Simulation summary

When niobium at the Σ7 (213̄0)[0001] symmetric tilt grain boundary in hcp ruthenium (one solute per 0.61 nm² of boundary area) is calculated with RPBE (remark: the same calculation in r2SCAN missed its lab check), the solute segregation energy to the lowest-energy site from a substitutional site in bulk Ru (negative if bound) is -1.05 eV.